DFT results

Within r2SCAN+rVV10 + spin-orbit coupling, an adatom of S on free-standing monolayer MoS2 (2H) under 2% biaxial compression (remark: such values missed their lab check) is found to have a transition level above valence band (0/-1) of 2.18 eV, a transition level below conduction band (0/-1) of -0.25 eV and a transition level relative to the vacuum level (0/-1) of -3.85 eV.
Within RPBE, a Re_Ti center in C54 TiSi2 (space group Fddd) (remark: not checked against measurements) is found to have a relaxation volume of -5.8 Å³, a slope of the formation energy with tensile biaxial strain in the (001) plane of 78 meV/% and a slope of the formation energy with tensile strain under uniaxial stress along [100] of 39 meV/%.
Within HSE06 (relaxed in HSE06), N on O's site in amorphous In-Ga-Zn oxide (In:Ga:Zn = 1:4:1) (at an O site originally bonded to Ga at 1.80 Å, Ga at 1.81 Å, Ga at 2.03 Å) (remark: a learned potential made the glass; not checked against measurements, and a related check on crystals missed; one site in one model) is found to have a reaction energy of filling the O vacancy (negative if favourable) (from ½N2, charge 0 when empty and -1 when filled, Fermi level at the conduction band minimum) of 1.01 eV and a reaction energy of filling the O vacancy (negative if favourable) (from ½N2, charge +2 when empty and -1 when filled, Fermi level at the conduction band minimum) of -1.35 eV.
Within ωB97X-D3(BJ), gaseous GaCl2(OSiH3) (name: dichloro(siloxo)gallium) is found to have a zero-point energy of 0.886 eV, a lowest harmonic wavenumber of 44 cm-1 and a highest harmonic wavenumber of 2268 cm-1.
Within HSE06-D3//r2SCAN+rVV10, thiophene adsorbed on amorphous HfO2 with 6.7 OH per nm² (coverage 0.84 per nm², intact) (remark: not checked against measurements; one small patch, and a learned potential made the glass) is found to have an adsorption energy (negative if bound) of -0.97 eV.
The 16 O atoms (those within 4 Å of the defect) at an O vacancy holding two H (charge 0; as two H on metals; the missing O was bonded to 2 In and 2 Zn; nearest metals Zn at 1.9 Å, In at 2.1 Å, In at 2.2 Å, Zn at 3.0 Å and Zn at 3.3 Å) in amorphous oxide of In and Zn in the atomic ratio 1:2 was studied in DFT (r2SCAN) (remark: not checked against measurements; a learned potential made the glass), where its mean initial-state O 1s binding-energy shift (relative to the same atoms without the defect) equals -0.03 eV.
The reaction Si-N + H2 → Si-H + H-N of one molecule with one Si-N bond in amorphous SiOCN (hydrogen content 11 at.%, cell composition Si40O40N18C10H14) (attack on Si with 2 O, 1 N and 1 C ligands, at one bond of length 1.73 Å selected for a low TS, leaving N bridging 3 Si at 107° and 135° relative to the bond) was studied in transition-state theory on r2SCAN+rVV10 (remark: not checked against measurements; the glass is a bond-switching model; the highest of 2 saddles; the attacked bond doesn't fully break; no tunnelling or back reaction), where its log10 of the prefactor in s⁻¹ (including the zero-point term, 900 °C) equals 8.9.
Within ωB97M-V without VV10//ωB97X-D3(BJ), gaseous MoOCl(NMe2) (name: chloro(dimethylamido)oxomolybdenum) (remark: not checked against measurements; a ground state's spin is unsure) is found to have a mean static electronic polarizability of 14.1 Å³.
Within r2SCAN on r2SCAN+rVV10 geometries, a Cl atom (no bond to the surface; accepting 5 H bonds from N) of reacted HCl (split into Cl (with no bond to the surface) and H (on N)) on NH2/H-terminated AlN(10-10) (one NH2 on each top-layer Al, one H on each top-layer N) (1.08 nm⁻² coverage) (remark: other products may be lower) is found to have a Bader charge of Cl (ground state) of -0.78 e, a Bader charge of Cl (with the core hole, counting its charge) of 0.02 e and an adsorbate's gain of Bader electrons with the core hole (which overstates the charge transfer) of 0.20.
Within RPBE//rev-vdW-DF2, the reaction Ir(cod)* → Ir(cyclo[CH2CH2CHCHCH2CHCHCH])* + H* on Al/Ir-terminated IrAl(110) (cod: 1,5-cyclooctadiene) is found to have an activation barrier from the adsorbed reactant of 1.33 eV.
Within DFT (r2SCAN), the intrinsic stacking fault on (111) in a random fcc Al0.917Zn0.083 alloy (without segregation) (remark: rough) is found to have an expansion normal to the fault of 0.06 Å.
Within optB88-vdW//rev-vdW-DF2, the loss of one Cl atom from adsorbed RhCl(PF3)2 to the Rh(211) surface, leaving Rh(PF3)2* and Cl* (remark: this method puts whole depositions too far uphill; a bond is so stretched that an adsorbate may be little more than its pieces) is found to have a reaction energy (each species adsorbed separately) of -0.63 eV.
An In atom (bonded to 6 O; 3.86 Å from the defect) at interstitial H (charge -1; as H on metal; nearest metals Zn at 1.8 Å, In at 1.8 Å, Zn at 3.0 Å, Ga at 3.0 Å and In at 3.0 Å) in amorphous In-Ga-Zn oxide (In:Ga:Zn = 2:1:2) was studied in DFT (r2SCAN) (remark: such values missed their lab check, which had only other elements; a learned potential made the glass; usually not the lowest form at this charge; includes a lasting rearrangement of the glass), where its quadrupole coupling C_Q of ¹¹⁵In equals 185 MHz and its field-gradient asymmetry η equals 0.58.
anatase-type TiO2 with Ti-site co-doping by 2 La and 1 Mo per 8 formula units (most stable ordering identified (P1), optimized at zero stress, undistorted anatase axes labeled so that a ≤ b, single-domain state at 0 K and fixed strain) was studied in DFT-PBEsol (remark: the same calculation in r2SCAN+rVV10 missed its lab check; the anatase cell is probably only metastable; the anatase cell is partly reconstructed; the cell is polar, so this may be a frozen ferroelectric's response), where its lowest principal static permittivity equals 17.1, its middle principal static permittivity equals 30.1 and its highest principal static permittivity equals 45.5.
Within DFT (r2SCAN), an O atom (bonded to 1 In, 1 Ga and 1 Zn; 3.75 Å from the defect) at interstitial H (charge +1; as a hydroxyl; nearest metals Ga at 2.3 Å, Zn at 2.6 Å, Zn at 2.9 Å, Zn at 3.6 Å and Zn at 3.6 Å) in a-InGaZnO4 at a low density of 5.53 g/cm³ (remark: not checked against measurements; a learned potential made the glass; includes a lasting rearrangement of the glass; without the cell's charged background, about 0.2 eV higher per unit of positive charge; with the core hole its sign may differ) is found to have an initial-state O 1s binding-energy shift (relative to its element's mean in the defect-free film) of -0.33 eV and an initial-state O 1s binding-energy shift (relative to the same atom without the defect) of -0.07 eV.
Within HSE06-D3(BJ)//r2SCAN+rVV10, the reaction O-H* + MoO2Cl2 → O-MoO2Cl* + HCl on a-MoO3 surface (4.1 OH nm⁻²) representing the native oxide of molybdenum (in-plane cell area 1.46 nm²) (remark: r2SCAN+rVV10 missed its lab check on barriers; from a constrained structure, not a true saddle; one patch of a glass that a learned potential made) is found to have an activation barrier (from the adsorbed state) of 1.07 eV and a transition-state energy (relative to the separated reactants) of 0.26 eV.
Within rev-vdW-DF2, SiOCH(CH2N(CH3)2)(CH3)* on NiSi(111) (Ni/Si termination) is found to have a O-Si bond length within the adsorbate of 1.68 Å.
tetragonal LaIrGe (space group I4_1md) was studied in DFT (r2SCAN), where its lattice constant a equals 4.377 Å and its lattice constant c equals 14.228 Å.
Within DFT (r2SCAN), magnesium- and vanadium-codoped wurtzite AlN, with 4.17% and 2.08% of cation sites occupied, respectively (fully relaxed, single Al45Mg2VN48 SQS) is found to have a longitudinal sound speed along c at open circuit of 10.85 km/s.
Within rev-vdW-DF2//r2SCAN+rVV10, the reaction N-Ta(NMe2)4* + NH3 → N-Ta(NH2)(NMe2)3* + HNMe2 (co-reactant's ligand exchange; following N-H* + Ta(NMe2)5 → N-Ta(NMe2)4* + HNMe2; the grafted Ta is bonded to one NH of the surface) on β-Si3N4(0001) terminated with 6.0 NH2 and 6.0 NH groups per nm² (in-plane supercell area 1.50 nm²) (remark: r2SCAN+rVV10 missed its lab check on barriers) is found to have an activation barrier (from the adsorbed state) of 0.91 eV, a transition-state energy (relative to the separated reactants) of 0.62 eV, a reverse barrier (from the adsorbed products) of 0.76 eV and an overall barrier (largest rise from any state to a later one, desorption included) of 0.91 eV.
An O atom (bonded to 3 Ga; 3.55 Å from the defect) at an O vacancy holding two H (charge +2; as one H on metal and a hydroxyl; the missing O was bonded to 3 Ga; nearest metals Ga at 1.8 Å, Ga at 1.9 Å, Ga at 2.4 Å, Ga at 3.1 Å and Ga at 3.5 Å) in Ga2O3 in the amorphous phase was studied in DFT (r2SCAN) (remark: not checked against measurements; a learned potential made the glass; without the cell's charged background, about 0.2 eV higher per unit of positive charge; with the core hole its sign may differ), where its initial-state O 1s binding-energy shift (relative to its element's mean in the defect-free film) equals 0.44 eV and its initial-state O 1s binding-energy shift (relative to the same atom without the defect) equals 0.18 eV.
A Mo_B center in hexagonal BN was studied in hybrid DFT (HSE06) (remark: less sure for a partly filled d or f shell; a charge may not be stable; the host's gap may be too narrow), where its transition level above valence band (-1/-2) equals 5.30 eV and its transition level below conduction band (-1/-2) equals 0.21 eV.
Within DD-PBE0, H_i in a-In-Ga-Zn-O (In:Ga:Zn = 5:1:6) (E_F at the CBM, referenced to ½H2) (remark: a learned potential made the glass; not checked against measurements; some of its traps are shallow in r2SCAN, and may ionise in a larger cell) is found to have a standard deviation over sites of the formation energy (charge -1) of 0.43 eV.
Within DD-PBE0 on HSE06 geometries, the (Co_i–C_Si) defect complex in diamond cubic Si (space group Fd-3m) (charge 0, spin 1/2, about C2v symmetry, nucleus: Si with 4 Si at 2.35 to 2.40 Å and 1 Co at 2.50 Å, 2.5 Å from the atom with the most spin) (remark: the isotropic part lacks core polarization) is found to have an isotropic ²⁹Si hyperfine coupling a of -1.65 MHz and an axial ²⁹Si hyperfine coupling b (A∥ = a + 2b) of 1.08 MHz.